Cu [Fm-3m], step along [1-10] on the (110) surface, unreconstructed, one layer high
functional: r²SCAN+rVV10 on rescaled PBEsol geometries
remark: not checked against measurements; not converged with the slab's thickness or the k-mesh; not resolved from the numerical error
inverse-square step repulsion constant A (A/w² contribution to the step energy per length at separation w): 90 meV Å